Calculated properties

wurtzite zinc telluride, ε_biax = +2.4% in the (101̄0) plane by Stillinger-Weber (force field) -> strain energy 8.342 meV per atom, average of the two in-plane principal stresses (tension taken as positive) 1.996 GPa
chalcostibite copper antimony disulfide, +1.2% axial strain in the [100] direction by PET-OMat-S (machine-learned potential) -> strain energy 0.763 meV per atom, applied uniaxial stress (σ > 0 for tension) 0.933 GPa
Al3NPAs (Imm2), +0.5% uniaxial strain along [010] by PET-OMat-S (machine-learned potential) -> strain energy 0.206 meV per atom, applied uniaxial stress (σ > 0 for tension) 0.753 GPa
NaIn2I3 (Immm), -4.5% biaxial strain in the (010) plane by r2SCAN -> strain energy 25.41 meV per atom, average of the two in-plane principal stresses (tension taken as positive) -2.600 GPa
α-cristobalite silica, +1% (001) biaxial strain, out-of-plane dimension fixed by non-SCC DFTB (tight binding) -> strain energy 0.622 meV per atom, average of the two in-plane principal stresses (tension taken as positive) 0.728 GPa
tin carbide (No. 136), +1% axial strain in the [001] direction by r2SCAN -> strain energy 1.312 meV per atom, applied uniaxial stress (σ > 0 for tension) 2.485 GPa
Bi₂NbTa (No. 25), ε_biax = +2% in the (010) plane by rev-vdW-DF2 (remark: doubtful) -> strain energy 4.473 meV per atom
GaAl4AsSb4 (R3m), +3% biaxial strain in the (0001) plane by PBEsol -> strain energy 16.89 meV per atom, average of the two in-plane principal stresses (tension taken as positive) 3.131 GPa
MgAs2 (I4122), +5.4% shear strain between [110] and [001] by PET-OMat-S+D3(BJ) (machine-learned potential) -> strain energy 4.457 meV per atom, shear stress 1.089 GPa
zinc-blende aluminum phosphide (No. 216), +4.5% shear, axes [110] and [001] by r2SCAN+D3(BJ)-ATM -> strain energy 8.662 meV per atom, shear stress 3.030 GPa
Se₂Te (No. 5), -2.25% (010) biaxial strain, out-of-plane dimension fixed by LDA (remark: doubtful: it relaxed to a cell whose proportions differ from the given one's by over 8%) -> strain energy 11.15 meV per atom, average of the two in-plane principal stresses (tension taken as positive) -3.228 GPa
V2In (I4/mmm), -3% biaxial strain in the (001) plane, other dimensions held by r2SCAN (remark: doubtful) -> strain energy 34.96 meV per atom
BiIn₂Ni₄SbTi₄ (No. 82), ε_biax = -1% in the (001) plane by r2SCAN+SOC -> strain energy 2.810 meV per atom, average of the two in-plane principal stresses (tension taken as positive) -2.617 GPa
FePd (I41/amd), +1% biaxial strain in the (001) plane, other dimensions held by PET-OMat-S (machine-learned potential) -> strain energy 2.854 meV per atom, average of the two in-plane principal stresses (tension taken as positive) 3.218 GPa
MgS₂TeZn₂ (No. 44), -2.4% axial strain in the [100] direction by PBEsol -> strain energy 3.230 meV per atom, applied uniaxial stress (σ > 0 for tension) -1.832 GPa
AgCl₃Mg (No. 162), ε_biax = -1.2% in the (112̄0) plane by r2SCAN -> strain energy 0.829 meV per atom, average of the two in-plane principal stresses (tension taken as positive) -0.487 GPa
α-zinc pyrovanadate, -1.5% axial strain in the [001] direction by r2SCAN+rVV10 -> strain energy 1.011 meV per atom, applied uniaxial stress (σ > 0 for tension) -1.632 GPa
tetragonal scheelite bismuth vanadate, ε_biax = +3% in the (110) plane by r2SCAN -> strain energy 11.38 meV per atom, average of the two in-plane principal stresses (tension taken as positive) 3.940 GPa
GeLi₂MgTe₄ (No. 82), ε_biax = +1% in the (001) plane by CHGNet 0.3.0 (machine-learned potential) -> strain energy 0.203 meV per atom, average of the two in-plane principal stresses (tension taken as positive) 0.099 GPa
AuCuI₄RbTl (No. 5), -0.5% axial strain in the [100] direction by HSE12s -> strain energy 0.023 meV per atom, applied uniaxial stress (σ > 0 for tension) -0.067 GPa
K2BaSrI6 (R3), -1.5% biaxial strain in the (0001) plane, other dimensions held by r2SCAN -> strain energy 2.294 meV per atom, average of the two in-plane principal stresses (tension taken as positive) -0.499 GPa
Al₃AsBP₃ (No. 25), ε_biax = +1% in the (001) plane by r2SCAN -> strain energy 1.849 meV per atom, average of the two in-plane principal stresses (tension taken as positive) 1.591 GPa
Ag₂CdSe₃SiTe (No. 8), ε_biax = +3% in the (100) plane by PBEsol -> strain energy 11.15 meV per atom, average of the two in-plane principal stresses (tension taken as positive) 2.295 GPa
CaCl₂I₂Rb₂ (No. 139), ε_biax = +1% in the (001) plane by PBEsol -> strain energy 1.102 meV per atom, average of the two in-plane principal stresses (tension taken as positive) 0.464 GPa